DFT results

At the PBEsol level, trigonal BaMn2F6 (space group P-31m) (remark: doubtful) shows a mh* (harmonic average over directions) of 6.785 m₀.
At the LDA (VWN) level, tetragonal NaHTe (space group P4/nmm) shows a mh* (harmonic average over directions) of 0.828 m₀.
According to r2SCAN, PbMn2F6 (space group P-31m) (remark: doubtful) has a mh* (harmonic average over directions) of 3.165 m₀.
At the SOGGA level, ferroelectric lithium tantalate (space group R3c) (+1.12% shear strain between [0001] and [11-20]) (remark: doubtful) shows a mh* (harmonic average over directions) of 2.318 m₀.
According to PBEsol, Be4ZnSe5 (space group I-4m2) has a mh* (harmonic average over directions) of 0.379 m₀.
According to r2SCAN, rhombohedral Mg4Zn3O7 (space group R-3m) (-2% biaxial strain in the (0001) plane) has a mh* (harmonic average over directions) of 1.218 m₀, a ΔE vs. the undeformed cell of 9.817 meV atom⁻¹ and an average in-plane stress (σxx + σyy)/2 (tensile > 0) of -8.364 GPa.
According to vdW-DF-cx, Na6AsPS8 (space group Pm) (-1% uniaxial strain along [001]) (remark: doubtful) has a mh* (harmonic average over directions) of 2.742 m₀.
According to vdW-DF-cx, orthorhombic Cl (chlorine) (space group Cmce) has a mh* (harmonic average over directions) of 3.415 m₀.